First-principles data

| Formula | System | Theory | Remark | Mean length of the stretching bonds [Å] | Cartesian force constant between the bond's two atoms (along the bond) [eV/Å²] |
|---|---|---|---|---|---|
| low-cristobalite SiO2(101) (single-silanol coverage: 4.9 nm⁻²) | band of the C-O stretch of CO bonded to Ru (the lower in wavenumber of 2 such; one mode per cell) at the reacting site after the step O-Ru(C5H5)(CO)2* + H2O → O-Ru(OH)(CO)2* + CpH (earlier: RuCpEt(CO)2 binds at O-H and loses Et as C2H6), 1.6 nm² cell | r2SCAN+rVV10 | the product may have lower forms | 1.146 | 103.5 |